First-principles data

| Crystal | Space group | Case | Functional | Remark | Result |
|---|---|---|---|---|---|
| Sn$_{3}$Al$_{2}$Pd$_{3}$ | R$\bar{3}$m | - | SOGGA11 | - | density of states within about 0.2 eV of the Fermi level 0.363 states/eV per atom |
| AlK$_{2}$F$_{6}$ | P$\bar{3}$m1 | external pressure of 20 GPa | WC | - | density of states within about 0.2 eV of the Fermi level 1.155 states/eV per atom |
| hcp ruthenium | P6$_{3}$/mmc | [11$\bar{2}$0] axis strained uniaxially by +1.5% | DFT-LDA | - | density of states within about 0.2 eV of the Fermi level 0.775 states/eV per atom; mean Fermi velocity 6.700 10⁵ m/s; energy relative to the unstrained cell 4.475 meV/atom; uniaxial stress, positive in tension 7.954 GPa |
| OsTa$_{3}$ | Pm$\bar{3}$n | - | MS2 | - | density of states within about 0.2 eV of the Fermi level 0.583 states/eV per atom |
| Ga$_{2}$Ni$_{2}$Sr | I4/mmm | - | HISS | doubtful: it relaxed to a cell whose proportions differ from the given one's by over 8% | density of states within about 0.2 eV of the Fermi level 0.382 states/eV per atom |
| ZrGe (zirconium monogermanide) | Pnma | external pressure of 2 GPa | DFT-LDA | - | density of states within about 0.2 eV of the Fermi level 0.247 states/eV per atom |
| RuMnCl$_{6}$ | C2/m | - | rev-vdW-DF2 | - | density of states within about 0.2 eV of the Fermi level 0.679 states/eV per atom; spin polarisation near the Fermi level -22.83 %; largest spin moment on one atom 3.823 μB |
| Ca2Ir4ZnGa3 | P-4m2 | - | HSE06 hybrid DFT | - | density of states within about 0.2 eV of the Fermi level 0.263 states/eV per atom |
| VNbWRu3 | P4mm | +1.6% biaxial strain in the (001) plane | LDA (VWN) | - | density of states within about 0.2 eV of the Fermi level 0.966 states/eV per atom |
| AgAuEr | I4mm | - | WC | - | density of states within about 0.2 eV of the Fermi level 6.153 states/eV per atom; mean Fermi velocity 0.475 10⁵ m/s; spin polarisation near the Fermi level -93.49 %; largest spin moment on one atom 2.502 μB |
| PbSi$_{8}$C | R3m | - | r2SCAN meta-GGA | doubtful | density of states within about 0.2 eV of the Fermi level 0.105 states/eV per atom |
| NbMnNiAl | F-43m | on the lattice of NbMnIrAl | r2SCAN meta-GGA | - | density of states within about 0.2 eV of the Fermi level 1.226 states/eV per atom; mean Fermi velocity 1.977 10⁵ m/s; spin polarisation near the Fermi level -57.24 %; shear modulus (Hill average) 43.65 GPa; Young's modulus (Hill average) 115.5 GPa; elastic constant C11 130.4 GPa |
| Zn$_{2}$Mg$_{2}$CaSrGe$_{4}$ | C222 | [001] axis strained uniaxially by +1% | r2SCAN meta-GGA | doubtful | density of states within about 0.2 eV of the Fermi level 0.243 states/eV per atom |
| Ru$_{2}$BaSbP | I4mm | keeping the BaRu$_{2}$AsP lattice | HSE06 hybrid DFT | - | density of states within about 0.2 eV of the Fermi level 0.272 states/eV per atom; shear modulus (Hill average) 52.43 GPa; Young's modulus (Hill average) 135.4 GPa; elastic constant C11 209.1 GPa; elastic constant C12 113.2 GPa; elastic constant C13 84.94 GPa |
| LuAgSi | P-62m | - | SCAN | - | density of states within about 0.2 eV of the Fermi level 0.137 states/eV per atom |
| AgCu$_{7}$ | Fm$\bar{3}$m | - | HSE12 | - | density of states within about 0.2 eV of the Fermi level 0.229 states/eV per atom |
| Sn$_{2}$Co$_{4}$Mn$_{3}$ | P$\bar{3}$m1 | - | HSE06 hybrid DFT | - | density of states within about 0.2 eV of the Fermi level 0.324 states/eV per atom; spin polarisation near the Fermi level -37.43 %; largest spin moment on one atom 4.158 μB |
| Nb2RhCo3 | R-3m | - | mBEEF | doubtful: the average over energy may be far from the value at the Fermi level itself, and can even change the other way | density of states within about 0.2 eV of the Fermi level 1.452 states/eV per atom |
| infinite-layer SrCuO2 | P4/mmm | at 2 GPa | optB88-vdW | - | density of states within about 0.2 eV of the Fermi level 0.184 states/eV per atom; mean Fermi velocity 6.603 10⁵ m/s |
| Heusler Co$_{2}$FeGe | Fm$\bar{3}$m | ε$_{biax}$ = +2% in the (001) plane, all other strains zero | mBEEF | - | density of states within about 0.2 eV of the Fermi level 0.161 states/eV per atom; mean Fermi velocity 9.459 10⁵ m/s; spin polarisation near the Fermi level 94.82 %; largest spin moment on one atom 3.098 μB; energy relative to the unstrained cell 11.56 meV/atom; mean in-plane stress, positive in tension 7.931 GPa |
| Mg2AlSi2 | Immm | -0.8% uniaxial strain along [010] | r2SCAN meta-GGA | - | density of states within about 0.2 eV of the Fermi level 0.314 states/eV per atom; energy relative to the unstrained cell 0.766 meV/atom; uniaxial stress, positive in tension -1.742 GPa |
| V3N | P-6m2 | on the lattice of Mn3N | PBEsol+SOC | - | density of states within about 0.2 eV of the Fermi level 1.125 states/eV per atom |
| NiRhMo$_{2}$ | P4/mmm | - | DFT-LDA | - | density of states within about 0.2 eV of the Fermi level 0.877 states/eV per atom; mean Fermi velocity 4.024 10⁵ m/s |
| Mn$_{6}$CN$_{2}$ | P$\bar{3}$1m | external pressure of 10 GPa | DFT (PBEsol) | - | density of states within about 0.2 eV of the Fermi level 0.934 states/eV per atom; spin polarisation near the Fermi level 15.76 %; shear modulus (Hill average) 116.7 GPa; Young's modulus (Hill average) 307.2 GPa; elastic constant C11 394.2 GPa; elastic constant C12 193.6 GPa |